DFT results

Within rVV10, monoclinic PdSnSe4 (space group C2/m, #12) (initial symmetry C2/m) is found to have a formation enthalpy of -0.3 eV/atom.

Within SG4, ZnIn2GeAs4 (space group I-42m) is found to have an atomic volume of 25 Å3/atom.